Q: What does GGA-PBE give for GaAlNAs (Pmm2) (on the lattice of GaAlNP)?
A: The Debye temperature Θ_D from the average sound velocity is 418.6 K.

Task: estimate the GGA-PBEsol result for tetragonal HfNbC2 (P4/mmm).
Answer: Debye temperature Θ_D from the average sound velocity 648.9 K

Q: What does AM05 give for tetragonal TaMoC2 (P4/mmm)?
A: The Debye temperature Θ_D from the average sound velocity is 633.7 K.

Q: What does PET-OMat-S (machine-learned potential) give for orthorhombic indium arsenide (InAs) (Pmmn)?
A: The Debye temperature Θ_D from the average sound velocity is 270.2 K.
In experiments on InAs (zincblende, F-43m), the Debye temperature is 251 K (calorimetric, low-temperature limit).

Task: estimate the PBE+D3(BJ) result for InGaNAs (I212121).
Answer: Debye temperature Θ_D from the average sound velocity 316.3 K

Q: What does GGA-PBEsol give for Al4P2AsSb (P-42m)?
A: The Debye temperature Θ_D from the average sound velocity is 398.3 K.

Q: What does GGA-PBEsol give for orthorhombic AlGa2N3 (Imm2) (external pressure of 8 GPa)?
A: The Debye temperature Θ_D from the average sound velocity is 684.2 K.

Task: estimate the MACE-MPA-0 (machine-learned potential) result for Hf3Zr5N8 (P-6m2) (P-6m2 order with 38% unlike pairs).
Answer: Debye temperature Θ_D from the average sound velocity 567.0 K

Task: estimate the MACE-MPA-0 (machine-learned potential) result for PdS (Fm-3m).
Answer: Debye temperature Θ_D from the average sound velocity 258.1 K

Q: What does PET-OMAD-S (machine-learned potential) give for orthorhombic Sn2Si3CGe4 (Imm2)?
A: The Debye temperature Θ_D from the average sound velocity is 281.9 K.

Q: What does GGA-PBEsol give for Ni (Fm-3m)?
A: The Debye temperature Θ_D from the average sound velocity is 523.2 K.
Measurements on it find a Debye temperature of 456 K (calorimetric, low-temperature limit).

Q: What does vdW-DF-cx give for orthorhombic PbCdO2 (Pmma) (remark: doubtful: it relaxed to a cell whose proportions differ from the given one's by over 8%)?
A: The Debye temperature Θ_D from the average sound velocity is 226.8 K.

Q: What does GGA-PBEsol give for MgCd2ZnTe4 (P3m1)?
A: The Debye temperature Θ_D from the average sound velocity is 171.8 K.

Task: estimate the GGA-PBEsol result for monoclinic Ga2Al2PSb3 (Pm).
Answer: Debye temperature Θ_D from the average sound velocity 289.0 K

Task: estimate the rigid-ion Morse (force field) result for zinc-blende magnesium oxide.
Answer: Debye temperature Θ_D from the average sound velocity 482.4 K
In experiments on MgO (Fm-3m), the Debye temperature is 950 K (calorimetric, from low-temperature heat capacity).

Q: What does GGA-PBE give for hexagonal germanium telluride (GeTe) (P63/mmc)?
A: The Debye temperature Θ_D from the average sound velocity is 240.1 K.
In the lab, GeTe (R3m) shows a Debye temperature of 166 K (calorimetric, low-temperature limit).

Task: estimate the GGA-PBE result for PtCdS2 (P4/mmm).
Answer: Debye temperature Θ_D from the average sound velocity 265.9 K

Q: What does GGA-PBEsol give for monoclinic ScLuF6 (P2/m)?
A: The Debye temperature Θ_D from the average sound velocity is 402.0 K.

Task: estimate the GGA-PBEsol result for InGaP2 (P3m1).
Answer: Debye temperature Θ_D from the average sound velocity 345.3 K

Q: What does PET-OMat-S (machine-learned potential) give for monoclinic MnPtS2 (C2/m)?
A: The Debye temperature Θ_D from the average sound velocity is 213.1 K.

Q: What does SevenNet-l3i5 (machine-learned potential) give for trigonal HfMo2N3 (P-3m1)?
A: The Debye temperature Θ_D from the average sound velocity is 461.1 K.

Task: estimate the GGA-PBEsol result for hexagonal zinc telluride (ZnTe) (P6422).
Answer: Debye temperature Θ_D from the average sound velocity 242.9 K
In experiments on ZnTe (F-43m), the Debye temperature is 220 K.

Task: estimate the GGA-PBEsol result for tetragonal ordered In0.5Al0.5N (P-4m2) (at the lattice parameters of GaAlN2).
Answer: Debye temperature Θ_D from the average sound velocity 463.4 K

Q: What does LDA give for trigonal zinc silicon nitride (ZnSiN2) (P3m1)?
A: The Debye temperature Θ_D from the average sound velocity is 691.1 K.

Q: What does r²SCAN give for orthorhombic RuTeSe (Pmn21)?
A: The Debye temperature Θ_D from the average sound velocity is 374.9 K.

Q: What does r²SCAN give for orthorhombic Mg3Hg3Zn2Se8 (Cmm2) (at the lattice parameters of Cd3Hg3Zn2Se8)?
A: The Debye temperature Θ_D from the average sound velocity is 205.2 K.

Task: estimate the GGA-PBE result for tetragonal SrAl2HfO6 (P4/mmm).
Answer: Debye temperature Θ_D from the average sound velocity 669.2 K

Q: What does GGA-PBEsol give for trigonal In5AlN6 (P31m)?
A: The Debye temperature Θ_D from the average sound velocity is 421.3 K.

Task: estimate the LDA result for marcasite-type RuAs2 (Pnnm).
Answer: Debye temperature Θ_D from the average sound velocity 485.7 K

Q: What does vdW-DF2 give for hexagonal BaAlGa (P-6m2)?
A: The Debye temperature Θ_D from the average sound velocity is 244.2 K.

Q: What does GGA-PBEsol give for VPtSi (F-43m) (on the lattice of VRuSi)?
A: The Debye temperature Θ_D from the average sound velocity is 311.8 K.

Task: estimate the r²SCAN result for orthorhombic ZnInAlO4 (Imma).
Answer: Debye temperature Θ_D from the average sound velocity 564.8 K